With rev-vdW-DF2, we obtain for a (211) slab of Mo₃Al [Pm3̄n, cubic] (outer planes as cut: Mo2/Al2Mo2/Mo2/Mo2 at depths of 0.0/0.5/1.0/2.0 Å) (remark: not checked against measurements) a surface energy γ of 3.14 J/m².